* cubic ThFe4As12 in Im-3: DFT-r2SCAN mean Bader basin volume (Th) 20.5 Å³, mean Bader basin volume (Fe) 11.0 Å³, mean Bader basin volume (As) 18.2 Å³